compound  system  theory  average Ag–N(ring) bond length [Å]  average Ag–O(hydroxide) bond length [Å]  number of H-bonds donated by the solute to the outer waters  number of HOH···solute hydrogen bonds from the outer waters
aqueous [Ag(C3H4N2)(OH)]  linear, singlet, ligand bound by 1 ring N, protonated at ring N; ligand, in any protonation state: pyrazole  B3LYP-D4/C-PCM with 12 explicit outer waters  2.096  2.086  1  2